Calculated properties

ferroelectric lithium metatantalate (space group R3c, #161), uniaxial strain ε = -3% along [0001] | PET-OMat-S (machine-learned potential) | lowest zone-center optical phonon frequency (negative if imaginary): 127.9 1/cm | directionally averaged lattice thermal conductivity κL at 300 K: 6.204 W/m-K | κph(300 K) perpendicular to the c axis: 5.669 W/m-K | c-axis phonon thermal conductivity κph at T = 300 K: 7.274 W/m-K | directionally averaged lattice thermal conductivity at 300 K without isotope scattering: 6.219 W/m-K; vs observed: unstrained LiTaO3 (R3c): thermal conductivity = 4.2 W/(m K) (single crystal), thermal conductivity = 4.4 W/(m K) (298 K); unstrained LiTaO3 (trigonal, R3c): thermal conductivity = 4.4 W/(m K)
Hf2CoN (space group Cmcm), -0.8% uniaxial strain along [010] | r²SCAN | density of states within about 0.2 eV of the Fermi energy: 0.621 states/eV per atom | strain energy: 0.643 meV atom⁻¹ | applied uniaxial stress (σ > 0 for tension): -1.975 GPa
Fe3Sn2Pb (space group Amm2, #38) | PBEsol+DMFT | maximum dynamically screened moment of a d shell in the paramagnetic state: 1.759 μB | largest instantaneous d-shell moment m_inst: 2.298 μB | ratio of the quasiparticle effective mass to the band mass: 4.505
Nb2CoSi2 (space group Immm, #71) | MS-PBEl | density of states within about 0.2 eV of the Fermi energy: 0.610 states/eV per atom